Task: estimate the r2SCAN result for Ba<sub>6</sub>NiCu in P-31c.
Answer: formation energy 0.04 eV per atom

Task: estimate the r2SCAN result for Pr<sub>3</sub>NiSn<sub>2</sub> in Pnma (remark: 4f moments left out; the magnetic order is undecided).
Answer: magnetic moment 0.16 μB per atom

Q: What does r2SCAN+rVV10 give for Cu<sub>2</sub>Ni<sub>3</sub>Se<sub>8</sub> in R-3m?
A: The mean surface energy of the equilibrium shape is 0.36 J/m² and the elongation of the equilibrium shape is 1.

Q: What does PBEsol give for FeBe<sub>12</sub> in I4/mmm?
A: The formation energy is -0.04 eV per atom.

Q: What does RPA, on RPBE's structures give for the (001) surface of Ni5Ge3 in C2/c (sites: 2)?
A: The adsorption energy of CO in the RPA is -1.26 eV.

Task: estimate the derived from a search for surface states (r2SCAN) result for cubic Ag<sub>2</sub>MoO<sub>4</sub> (remark: may differ on a face or cut of like energy).
Answer: share of the crystal's semilocal gap that the face keeps 96 %

Task: estimate the r2SCAN result for a (116) slab of LiRh<sub>3</sub>Zn<sub>4</sub> in I4/mmm.
Answer: surface energy 1.66 J/m²

Task: estimate the r2SCAN result for ZnIn<sub>2</sub>GeN<sub>4</sub> in I-42m.
Answer: bulk modulus 159 GPa